DFT results

[PBEsol] orthorhombic TaVP2 [No. 44]: computed E_g = 0.00 eV
[r²SCAN+D3(BJ)] trigonal ScAgP2S6 [No. 163], sheet, 2-layer (remark: doubtful): directional harmonic mean hole mass ⟨1/m_h*⟩⁻¹ = 2.405 m₀
[PBEsol] monoclinic Na3Li2ReO6 [No. 5]: average distance from Na to its 4 nearest neighbors = 2.305 Å, average distance from Li to its 4 nearest neighbors = 2.115 Å
[PBEsol] YSc2N3, (110) film, about 9 Å thick ({100} on the underlying cubic axes), with Ga for the outermost Y: average nearest-neighbor distance ⟨d_NN⟩ = 2.157 Å, vertical distance between the top and bottom atoms = 6.854 Å, substituent–host NN distance in the slab = 2.024 Å
[vdW-DF] InGaS2 [R3m], sheet, 1 layer (remark: doubtful): ionization potential (IP) = 6.35 eV
[PBEsol] rock-salt ScN, neutral scandium monovacancy (V_Sc), 32 atoms per supercell: average nearest-neighbor outward relaxation at the defect site = 0.125 Å, maximum change in position of a host atom = 0.125 Å
[PBE] MoCr2Si6 [C222], neutral Cr-on-Mo antisite, 36-atom cell, from the pure elements (remark: doubtful: it includes the strain energy of another functional's geometry): defect formation energy = 0.14 eV
[PBEsol] orthorhombic ordered TaAs0.5P0.5 [No. 44]: average DOS within approximately ±0.2 eV of the Fermi level = 0.134 states/eV per atom, G_VRH = 113.1 GPa, VRH-averaged elastic modulus E = 286.5 GPa